Simulation summary

Sr₃ZrTi₂O₉ (P3̄m1) by PBEsol => elastic stiffness constant C33 292.2 GPa, elastic stiffness constant C44 115.5 GPa, polycrystalline Poisson's ratio ν (Hill average) 0.251, polycrystalline longitudinal elastic wave velocity v_l 7.758 km/s, transverse elastic wave velocity in the polycrystal 4.476 km/s, elastic Debye temperature θ_D 636.6 K
MgZrCuRh (P4̄2m) by r2SCAN => elastic stiffness constant C33 166.7 GPa, elastic stiffness constant C44 47.17 GPa, polycrystalline Poisson's ratio ν (Hill average) 0.344, polycrystalline longitudinal elastic wave velocity v_l 4.986 km/s, transverse elastic wave velocity in the polycrystal 2.432 km/s, elastic Debye temperature θ_D 320.3 K